DFT results

gas-phase reaction ZrCp(NMe2)3 + H2O → ZrCp(NMe2)2(OH) + HNMe2 by ωB97M-V//PBE0-D3(BJ) (remark: not checked against measurements; the reactants first form a complex; the barrier from the reactants' complex may be much higher) -> ΔH‡ (298 K), one step, relative to separated reactants -11.6 kJ/mol, one-step free-energy barrier at T = 298 K and p = 1 bar, measured from the isolated reactants 41 kJ/mol, one-step free-energy barrier at T = 500 K and p = 1 bar, measured from the isolated reactants 75 kJ/mol, one-step free-energy barrier at T = 700 K and p = 1 bar, measured from the isolated reactants 109 kJ/mol
clean (0001) surface of ruthenium, C atom (bonded to H and 2 C, and to 2 Ru of the surface; one of 2 alike) of intact adsorbed (2,4-dimethylpentadienyl)(ethylcyclopentadienyl)ruthenium, 0.99 nm⁻² coverage by r2SCAN ΔSCF on r2SCAN+rVV10 geometries (remark: not checked against measurements; partly dissociated, with a bond stretched by over 18%) -> core-level C 1s binding-energy shift (relative to C bonded to H, 2 C and Ru in gaseous Ru(EtCp)(dmpd), 1.43, 1.43 and 2.20 Å from its heavy neighbours, after adding the adsorbate-free surface's work function) -0.20 eV, initial-state part of the C 1s shift (relative to C bonded to H, 2 C and Ru in gaseous Ru(EtCp)(dmpd), 1.43, 1.43 and 2.20 Å from its heavy neighbours, after adding the adsorbate-free surface's work function) 2.37 eV, final-state (screening) part of the C 1s shift (relative to C bonded to H, 2 C and Ru in gaseous Ru(EtCp)(dmpd), 1.43, 1.43 and 2.20 Å from its heavy neighbours, after adding the adsorbate-free surface's work function) -2.57 eV
Cl-terminated Si₀.₅Ge₀.₅(001)-(2×1) at the in-plane lattice parameter of Si (−2.0% strain), reaction H2(g) + Cl* → H* + HCl(g) (exchange with a surface group; the two bonds swap partners) at a surface Si atom, 2.36 nm² slab cell by r2SCAN+rVV10 (remark: one random arrangement of the alloy) -> TS distance between the H and Si atoms that become bonded 1.70 Å, TS distance between the H and Cl atoms that become bonded 1.76 Å, R(H-H) in the transition-state geometry, bond broken 0.89 Å, R(Si-Cl) in the transition-state geometry, bond broken 2.62 Å, lower bound on ν‡ (imaginary mode, absolute value) 664 cm^-1
SiO2 on Si0.75Ge0.25(001) strained to Si, Si atom (bonded to 3 Si at 2.34 to 2.39 Å and 1 As at 2.42 Å; bonded to the added As; 2.0 Å into the Si0.75Ge0.25 from the interface) at a Si dangling bond (backed by three Si) with As in place of the Si (charge 0; 0.6 Å into the Si0.75Ge0.25 from the interface) in a stack by r2SCAN ΔSCF on HSE06 geometries (remark: atoms' shifts narrowly missed their lab check; one small model of the interface; the alloy is an ordered stand-in; the frozen core made Si's shifts 12% too large in test molecules) -> EB(Si 2p, with defect) − EB(Si 2p, same atom without defect) 0.26 eV
the reaction CH2CHCH* → CHCHCH* + H* on N/Ti-terminated TiN(100) by harmonic transition-state theory on optB88-vdW//rev-vdW-DF2 (remark: the same calculation in rev-vdW-DF2 missed its lab check on barriers) -> log10 of the forward rate constant in s⁻¹ at 200 °C -4.0, log10 of the forward rate constant in s⁻¹ at 300 °C -1.3, log10 of the forward rate constant in s⁻¹ at 400 °C 0.6, log10 of the reverse rate coefficient in s⁻¹ per surface site at 300 °C, for unit coverages of the reacting species 6.4
6-atom Ru cluster on hydroxylated α-Al₂O₃(0001), with 15.3 bridging OH per nm², lowest-energy geometry found, no chemical reaction with the support by HSE06+D3(BJ)//r2SCAN+rVV10 (remark: the same calculation in r2SCAN+rVV10 missed its lab check; rests on an intact structure that is metastable against reacting with the surface; the program warned about an electronic state) -> −E_form per atom of the adsorbed cluster, relative to isolated adatoms (positive = stable) 2.15 eV
I⁻ + CI₃⁺ ion-pair channel of gas-phase CI₄ under electron impact by CCSD(T)//ωB97X-D3(BJ) (remark: not checked against measurements) -> 0 K thermochemical threshold energy 6.07 eV
the gas-phase dissociative ionization e⁻ + Sn(iPr)(NMe2) → Sn(iPr)⁺ + NMe2 + 2 e⁻ by PBE0-D3(BJ)//ωB97X-D3(BJ) (remark: not checked against measurements) -> 0 K thermochemical threshold energy 9.18 eV
hydroxylated α-cristobalite SiO₂(101) (4.9 OH/nm², single silanols), etch step (*O)2(*S)SiF + H2O(g) → (*O)2SiF(OH) + *SH (H2O breaking the Si-S back bond; S in place of one of the site's O neighbours), periodic slab with a lateral area of 1.63 nm² by HSE06-D3(BJ)//r2SCAN+rVV10 (remark: not checked against measurements) -> adsorption energy E_ads before reaction (negative = exothermic) -0.59 eV, ΔE_rxn from isolated reactants to product 0.40 eV, E(product) − E(separated reactants) at the best site found 0.21 eV
NH₂ adsorbate on the aluminum-terminated (001) face of θ-CuAl₂ by rev-vdW-DF2 -> shortest N–Al bond length between adsorbate and surface 1.98 Å, intramolecular N–H bond length of the adsorbed species 1.03 Å
gas-phase reaction SnMe3(iBu) → SnHMe3 + Me2C=CH2 by transition-state theory on CCSD(T)//PBE0-D3(BJ) (remark: not checked against measurements) -> log10 of the high-pressure-limit unimolecular rate constant k∞ in s⁻¹ at 200 °C -20.5, log10 of the high-pressure-limit unimolecular rate constant k∞ in s⁻¹ at 300 °C -14.6, log10 of the high-pressure-limit unimolecular rate constant k∞ in s⁻¹ at 400 °C -10.5
cubic Mo (Im3̄m), pair of substitutional titanium (replacing molybdenum) and interstitial hydrogen atoms, 108-atom host supercell by PBEsol on rescaled r2SCAN geometries (remark: not checked against measurements; only an order of magnitude, with no vibrational entropy) -> log₁₀ K_pair at 100 °C (dilute-limit equilibrium ratio of pair concentration to the product of isolated-solute concentrations, all per host atom) 3.6, log₁₀ K_pair at 400 °C (dilute-limit equilibrium ratio of pair concentration to the product of isolated-solute concentrations, all per host atom) 2.3
rock salt AlN with Zn on 16.7% of the cation sites and Ti on 16.7% of the cation sites, stress-free, one quasi-random Al32Zn8Ti8N48 cell by r2SCAN+rVV10 -> mean net Bader charge of Al 2.54 e, mean net Bader charge of Ti 2.10 e, mean net Bader charge of Zn 1.21 e, mean net Bader charge of N -2.24 e
gaseous SiCl3(OCH2CF3)⁺, doublet, cation of: trichloro(2,2,2-trifluoroethoxy)silane by ωB97X-D3(BJ) -> largest Cl–Si–O bond angle 106 °
wurtzite ZnO with Na on 8.33% of the cation sites and Al on 8.33% of the cation sites, stress-free, one quasi-random Zn40Na4Al4O48 cell by hybrid DFT (HSE06) (remark: this method missed its lab check) -> theoretical band gap (counting any defect levels) 2.46 eV
gaseous TaCl2(OEt)⁻, doublet, anion of: dichloro(ethoxo)tantalum by r2SCAN-D4//ωB97X-D3(BJ) -> ΔE_elec (quartet − doublet) 0.12 eV
diamond (C), substitutional tellurium dopant (Te_C) by DFT (r2SCAN) (remark: this charge state isn't settled) -> minimum Te–C interatomic distance in charge state +2 1.86 Å, off-center distance of the Te dopant, charge state +2 0.01 Å, minimum Te–C interatomic distance in charge state +1 1.89 Å, off-center distance of the Te dopant, charge state +1 0.14 Å, minimum Te–C interatomic distance in charge state -1 1.98 Å, off-center distance of the Te dopant, charge state -1 0.57 Å
amorphous oxide of In and Zn in the atomic ratio 2:1, O atom (bonded to 2 In and 1 Zn; 3.22 Å from the defect) at an O vacancy (charge +2; the missing O was bonded to 3 In and 1 Zn; nearest metals Zn at 1.9 Å, In at 2.1 Å, In at 2.4 Å, In at 2.9 Å and In at 3.3 Å) by DFT (r2SCAN) (remark: not checked against measurements; a learned potential made the glass; includes a lasting rearrangement of the glass; without the cell's charged background, about 0.2 eV higher per unit of positive charge; with the core hole its sign may differ) -> initial-state O 1s binding energy relative to the average for oxygen in the defect-free film -0.01 eV, defect-induced initial-state shift in the O 1s binding energy of the same atom 0.34 eV
amorphous In-Ga-Zn-O (In:Ga:Zn = 2:1:2), Zn atom (bonded to 5 O at 1.95 to 2.46 Å), quenched structure 4, no defects by DFT (r2SCAN) (remark: such values missed their lab check; a learned potential made the glass) -> ⁶⁷Zn quadrupolar coupling constant C_Q -21.2 MHz, η (EFG) 0.36
tellurium-doped Hf₀.₅Zr₀.₅O₂ in the polar Pca2_1 phase, Te on 6.25% of cation sites, stress-free, one Hf₁₅Zr₁₅Te₂O₆₄ SQS, most favourable unconstrained ferroelectric reversal path identified in a cell of 32 f.u. by DFT (LDA) (remark: not checked against measurements) -> polarization reversal barrier 51.6 meV per formula unit
MoOBr₂* on tetragonal MoSi₂(110) (Mo/Si termination) by rev-vdW-DF2 (remark: this method missed its lab check on binding energies) -> Gibbs adsorption energy within the harmonic approximation at 200 °C and 10 Pa -3.29 eV, Gibbs adsorption energy within the harmonic approximation at 300 °C and 10 Pa -2.98 eV, Gibbs adsorption energy within the harmonic approximation at 400 °C and 10 Pa -2.67 eV
Ti segregant at the coincidence interface between Rh(111) and β-Si₃N₄(0001), interfacial solute density of one atom per 1.56 nm², 25:3 surface cells in coincidence at 30°, Si₃N₄ side strained by 2% and 2% by DFT (r2SCAN) (remark: this method missed its lab check; an idealized interface, with no sites tried inside the Si3N4; the host has moments that may be an artifact) -> Rice-Wang change in work of separation per solute atom, solute on the Rh fracture surface (negative if embrittling) 0.06 eV, change in work of separation per unit area (solute on the Rh fracture surface) 0.01 J m-2
gaseous SiF(NH2)2, name: diamidofluorosilicon by ωB97M-V//ωB97X-D3(BJ) -> root-mean-square orbital radius r_rms of the excess electron (relaxed anion) 1.8 Å
one N atom replacing one O atom in amorphous In-Ga-Zn oxide (In:Ga:Zn atomic ratio 1:3:2), EF = CBM, chemical-potential references ½N₂, ½O₂ by HISS (remark: a learned potential made the glass; not checked against measurements, and a related check on crystals missed; a single hole may be bound too weakly) -> standard deviation of the formation energy over sites, charge state 0 0.30 eV
monoclinic HfO₂, barium–hydrogen defect pair (Ba_Hf–Hᵢ), charge -3, C1 symmetry, atom: the defect's H, with 3 Hf, 4 O and 1 Ba as neighbours by DFT (r2SCAN) (remark: may depend on the cell's size and k-points) -> on-site force constant along the stiffest axis (all other atoms fixed) 6.45 eV/Å², middle eigenvalue of the on-site force-constant matrix with all other atoms held fixed 6.01 eV/Å², on-site force constant along the softest direction (all other atoms fixed) 3.04 eV/Å², EZP(H) − EZP(D) in the harmonic approximation 63 meV
C₂F₅⁻ + F dissociation channel of electron attachment to an isolated C₂F₆ molecule, parent molecule: hexafluoroethane by r2SCAN-D4//ωB97X-D3(BJ) (remark: not checked against measurements) -> 0 K thermochemical threshold energy 3.57 eV
cubic InP (F4̄3m), boron–vacancy defect pair (B_In–V_In), in the most stable geometry along its diffusion pathway by DFT (r2SCAN) (remark: this method missed its lab check) -> relaxation volume at charge -3, Fermi level at the top of the valence band -53.9 Å3, Ω_rel for q = -3 with EF at the conduction-band minimum -95.0 Å3
pseudomorphic Ti on Ir(111) by RPBE (remark: the same calculation in r2SCAN+rVV10 missed its lab check on wetting) -> energy cost per film atom of growing monolayer 1 from strain-free bulk metal (negative when wetting is favoured) -0.46 eV, energy per atom to add ML 2, referenced to strain-free bulk metal 0.06 eV, energy per atom to add ML 3, referenced to strain-free bulk metal 0.19 eV, excess surface energy of the monolayer-covered substrate over the bare substrate, bulk-metal reference -1.13 J m-2, per-atom atomization energy of the first adsorbed monolayer, to free atoms and the bare substrate 5.27 eV, overlayer-to-subsurface energy difference per atom, E_sub − E_surf, for the first ML capped by one substrate layer -1.02 eV
a-SiBCN containing 8 at.% H (Si₂₈B₂₄N₅₄C₈H₁₀ cell), reaction B-C + NH3 → B-NH2 + H-C of one molecule with one B-C bond, at one 1.64 Å bond picked for a low transition state and for a low product, with the attacked B bonded to 1 N and 2 C, and the leaving C to 2 B and 2 Si at angles of 91°, 117° and 121° to the bond, with the molecule beside it, before it reacts by r2SCAN+rVV10 (remark: the glass is a bond-switching model) -> B(attacked)–C(leaving) distance 1.73 Å, interatomic distance from the attacked B center to the N of the reacting molecule 1.60 Å, r(N_mol···H_transferred) 1.03 Å, leaving C–transferred H separation 2.90 Å
Nb4NiSi (P4/mcc), r2SCAN structure by PBEsol + Boltzmann transport with a constant mean free path (remark: not checked against measurements) -> transverse ordinary magnetoresistance Δρ/ρ0 (three-axis mean, B × mean free path = 100 T·nm) 4.0 %, transverse ordinary magnetoresistance Δρ/ρ0 (three-axis mean, B × mean free path = 1000 T·nm) 81 %, orbital LMR at B × MFP = 100 T nm (mean of three axes) 1.7 %, orbital LMR at B × MFP = 1000 T nm (mean of three axes) 25 %
amorphous In-Ga-Zn oxide (In:Ga:Zn = 1:1:4), O atom (neighbours Zn at 1.98 Å (which has 3 O), Zn at 1.98 Å (4 O), In at 2.09 Å (5 O), In at 2.18 Å (6 O); 2.69 Å from the defect) at an O vacancy holding two H (charge 0; as two H on metals; the missing O was bonded to 1 In and 3 Zn; nearest metals Zn at 1.9 Å, Zn at 2.1 Å, Zn at 2.3 Å, In at 2.6 Å and Zn at 3.1 Å) by LAK on r2SCAN geometries (remark: such values missed their lab check; a learned potential made the glass) -> NQCC C_Q for ¹⁷O 1.93 MHz, η (EFG) 0.80
perovskite SrTiO₃:La,Al (6 La_Sr + 6 Al_Ti per 8 f.u.), one quasi-random cell, stress-free, space group Ama2, pseudocubic axes a ≤ b ≤ c by DFT (LDA) (remark: the same calculation in r2SCAN+rVV10 missed its lab check; omits the quantum motion that keeps real SrTiO3 non-polar) -> soft phonon frequency for polarization along a 168 cm^-1, wavenumber of the soft transverse optical phonon polarised along b 169 cm^-1, frequency of the soft mode polarized along c 169 cm^-1, fraction of the a-axis ionic permittivity due to the soft mode 0.50, fractional soft-mode contribution to ε_ion along b 0.26, soft-mode fraction of the ionic dielectric constant along c 0.26